First-principles data

Cs$_{2}$K$_{2}$H$_{3}$Br in Pmmm
functional: DFT (PBEsol)
shear modulus (VRH average): 4.28 GPa
modulus of elasticity (Hill average): 11.49 GPa
largest normal-mode wavenumber at the simulation cell's Brillouin-zone center: 672.5 1/cm
Poisson's ratio (Voigt–Reuss–Hill average): 0.342
aggregate compressional wave velocity V$_{P}$: 2.546 km s⁻¹
polycrystalline transverse sound velocity: 1.248 km s⁻¹

V$_{3}$AgCu in I4mm
functional: PET-OMat-S (machine-learned potential)
shear modulus (VRH average): 44.27 GPa
modulus of elasticity (Hill average): 120.6 GPa
elastic stiffness c11: 217.7 GPa
elastic stiffness c12: 116.6 GPa
elastic stiffness c13: 119.8 GPa
elastic stiffness c33: 174.3 GPa

ordered Al$_{0.5}$Ga$_{0.5}$As$_{0.5}$Sb$_{0.5}$ in R3m
functional: DFT (PBEsol)
shear modulus (VRH average): 32.49 GPa
modulus of elasticity (Hill average): 82.14 GPa
elastic stiffness c11: 103.5 GPa
elastic stiffness c12: 35.62 GPa
elastic stiffness c13: 31.34 GPa
elastic stiffness c33: 119.4 GPa

Hf$_{3}$PtS$_{7}$Te in R3m
functional: MACE-MPA-0 (machine-learned potential)
shear modulus (VRH average): 21.43 GPa
modulus of elasticity (Hill average): 55.40 GPa
elastic stiffness c11: 72.59 GPa
elastic stiffness c12: 27.45 GPa
elastic stiffness c13: 31.11 GPa
elastic stiffness c33: 76.88 GPa

CuNiGaAl in P4mm
functional: SevenNet-l3i5 (machine-learned potential)
remark: doubtful: it relaxed to a cell whose proportions differ from the given one's by over 8%
shear modulus (VRH average): 27.05 GPa
modulus of elasticity (Hill average): 76.01 GPa
elastic stiffness c11: 171.9 GPa
elastic stiffness c12: 116.1 GPa
elastic stiffness c13: 122.4 GPa
elastic stiffness c33: 142.8 GPa

Ba$_{6}$GeO$_{8}$ in Fm$\bar{3}$m
functional: rigid-ion Morse (force field)
shear modulus (VRH average): 35.76 GPa
modulus of elasticity (Hill average): 89.97 GPa
elastic stiffness c11: 125.2 GPa
elastic stiffness c12: 30.39 GPa
elastic stiffness c44: 29.57 GPa
Poisson's ratio (Voigt–Reuss–Hill average): 0.258

In2SiGeO7 in P21
functional: DFT (PBEsol)
shear modulus (VRH average): 54.52 GPa
modulus of elasticity (Hill average): 144.2 GPa
largest normal-mode wavenumber at the simulation cell's Brillouin-zone center: 1108 1/cm
Poisson's ratio (Voigt–Reuss–Hill average): 0.322
aggregate compressional wave velocity V$_{P}$: 6.212 km s⁻¹
polycrystalline transverse sound velocity: 3.181 km s⁻¹

ZrNiGe in P4/nmm
functional: PET-OMat-S (machine-learned potential)
shear modulus (VRH average): 76.94 GPa
modulus of elasticity (Hill average): 196.1 GPa
elastic stiffness c11: 215.7 GPa
elastic stiffness c12: 85.03 GPa
elastic stiffness c13: 116.7 GPa
elastic stiffness c33: 243.4 GPa

FeGa$_{2}$Si in P6$_{3}$/mmc
functional: PET-OMat-S (machine-learned potential)
remark: doubtful: the cell is unstable against strain in DFT
shear modulus (VRH average): 33.79 GPa
modulus of elasticity (Hill average): 92.68 GPa
elastic stiffness c11: 193.9 GPa
elastic stiffness c12: 160.8 GPa
elastic stiffness c13: 47.93 GPa
elastic stiffness c33: 200.3 GPa

WMo$_{2}$Si$_{6}$ in C222
functional: DFT (PBEsol)
shear modulus (VRH average): 159.0 GPa
modulus of elasticity (Hill average): 386.4 GPa
Poisson's ratio (Voigt–Reuss–Hill average): 0.215
aggregate compressional wave velocity V$_{P}$: 7.608 km s⁻¹
polycrystalline transverse sound velocity: 4.585 km s⁻¹
θ$_{D}$ from the mean sound velocity: 637.5 K

CdHg$_{2}$Se$_{2}$Te in Cmc2$_{1}$
functional: Stillinger-Weber (force field)
shear modulus (VRH average): 19.77 GPa
modulus of elasticity (Hill average): 52.23 GPa
Poisson's ratio (Voigt–Reuss–Hill average): 0.321
aggregate compressional wave velocity V$_{P}$: 3.181 km s⁻¹
polycrystalline transverse sound velocity: 1.633 km s⁻¹
θ$_{D}$ from the mean sound velocity: 175.6 K

orthorhombic Ta2NbWRu2 in Cmmm
functional: PET-OMAD-S (machine-learned potential)
shear modulus (VRH average): 95.71 GPa
modulus of elasticity (Hill average): 254.0 GPa
Poisson's ratio (Voigt–Reuss–Hill average): 0.327
aggregate compressional wave velocity V$_{P}$: 5.031 km s⁻¹
polycrystalline transverse sound velocity: 2.551 km s⁻¹
θ$_{D}$ from the mean sound velocity: 339.1 K

AgTlS in Pnma
functional: r2SCAN meta-GGA
shear modulus (VRH average): 10.78 GPa
modulus of elasticity (Hill average): 29.24 GPa
Poisson's ratio (Voigt–Reuss–Hill average): 0.356
aggregate compressional wave velocity V$_{P}$: 2.482 km s⁻¹
polycrystalline transverse sound velocity: 1.172 km s⁻¹

Na4HCl2Br in P2/m
functional: PET-OMAD-S+D3(BJ) (machine-learned potential)
shear modulus (VRH average): 16.41 GPa
modulus of elasticity (Hill average): 40.84 GPa
Poisson's ratio (Voigt–Reuss–Hill average): 0.244
aggregate compressional wave velocity V$_{P}$: 4.451 km s⁻¹
polycrystalline transverse sound velocity: 2.589 km s⁻¹
θ$_{D}$ from the mean sound velocity: 311.6 K

NbS$_{2}$F$_{2}$ in P$\bar{1}$
functional: SevenNet-l3i5+D3(BJ) (machine-learned potential)
shear modulus (VRH average): 19.48 GPa
modulus of elasticity (Hill average): 48.75 GPa
Poisson's ratio (Voigt–Reuss–Hill average): 0.252

BaZn$_{2}$O$_{3}$ in Immm
functional: MACE-MPA-0 (machine-learned potential)
shear modulus (VRH average): 48.90 GPa
modulus of elasticity (Hill average): 127.0 GPa
Poisson's ratio (Voigt–Reuss–Hill average): 0.299
aggregate compressional wave velocity V$_{P}$: 5.213 km s⁻¹
polycrystalline transverse sound velocity: 2.791 km s⁻¹
θ$_{D}$ from the mean sound velocity: 385.6 K